Calculated properties

[r2SCAN] InGa3As4 (space group Pmm2): cell volume per atom = 24.1 Å³ per atom
[SevenNet-l3i5 (machine-learned potential)] LuSeO3F (space group P21/m): cell volume per atom = 16.2 Å³ per atom
[r2SCAN] Be4HgS5 (space group I-4m2, no. 119), uniaxially strained by -3% along [110]: cell volume per atom = 16.2 Å³ per atom
[BLYP] AlYO2S (space group P4mm, no. 99): cell volume per atom = 15.3 Å³ per atom